Simulation summary

Zr3HfS8 (space group No. 115) | revPBE (remark: without LO-TO splitting) | highest optical phonon frequency at Γ 360 cm⁻¹
GaInSc2O6 (space group No. 164), -1.5% uniaxial strain along [11-20] | PBEsol | effective mass of electrons 0.27 m_0
Ni4CoSi10 (space group No. 166) | PET-OMat-S (machine-learned potential) (remark: without LO-TO splitting) | highest optical phonon frequency at Γ 402 cm⁻¹
Ta2NbCrN4 (space group P3m1), +3.6% biaxial strain in the (0001) plane, other dimensions held | PBE (remark: doubtful) | near-Fermi-level density of states (DOS, window half-width ≈ 0.2 eV) 0.501 states/eV per atom | E_strained − E_unstrained 44.54 meV per atom | average in-plane stress (tensile positive) 14.85 GPa
double perovskite CuSr2TeO6 | PBEsol | bulk modulus B 126 GPa
TiSi2O6 (space group No. 21), on the lattice of GeSi2O6 | PBEsol | mean nearest-neighbor separation 1.616 Å | average distance from the Ti site to its 4 nearest neighbors 1.771 Å
Fe2Mn8La9As10 (space group No. 71) | PBE | maximum local spin moment 3.150 μB
ZnMg (space group No. 221) | r²SCAN | atomic volume 17.3 Å³/atom
Ta2Ti (space group No. 164) | r²SCAN | near-Fermi-level density of states (DOS, window half-width ≈ 0.2 eV) 1.454 states/eV per atom
Ga3Fe (space group No. 136), +2.4% biaxial strain in the (001) plane | LDA | effective mass of electrons 1.06 m_0
NbP (space group No. 109), -4.5% biaxial strain in the (100) plane | PBE | atomic volume 15.2 Å³/atom
hcp Sc (space group P63/mmc), +1.5% biaxial strain in the (10-10) plane | TPSS | near-Fermi-level density of states (DOS, window half-width ≈ 0.2 eV) 2.086 states/eV per atom | Fermi velocity averaged over the Fermi surface 2.198 10⁵ m/s
SnGeO4 (space group No. 65), -1.5% uniaxial strain along [010] | PET-MAD-S 1.6 (machine-learned potential) | E_strained − E_unstrained 3.425 meV per atom | σ (uniaxial, tension positive) -6.938 GPa
VS2, ultrathin sheet, +3% biaxial strain in its plane | SevenNet-l3i5+D3(BJ) (machine-learned potential) | E_strained − E_unstrained 20.53 meV per atom | avg. in-plane σ2D (tension > 0) 3.664 N/m
SnGe (space group No. 160) | PBE+D3 | atomic volume 30.3 Å³/atom
cubic antiperovskite Ba3NAs, +0.5% uniaxial strain along [111] | PET-OMat-S (machine-learned potential) | lowest optical-branch frequency at the BZ center (negative for an imaginary mode) -134.8 cm⁻¹